Computed values

At the DFT (PBEsol) level, Au2ZnGeTe2Se2 [P1] shows a polycrystalline shear wave velocity of 1.081 km s⁻¹ and a Debye temperature from elastic constants of 122.3 K.
At the HSE06+D3 level, CClF3 [Cmc21] (pressurized to 2 GPa) shows a min. optical phonon freq. at Γ (imag. as negative) of 44.67 cm⁻¹.